Calculated properties

| formula | space group | theory | average volume of nickel atoms by Bader partitioning [Å³] | average volume of zinc atoms by Bader partitioning [Å³] | average volume of gallium atoms by Bader partitioning [Å³] |
|---|---|---|---|---|---|
| Ni2ZnGa | P4/mmm | DFT (r2SCAN) | 12.1 | 11.3 | 11.6 |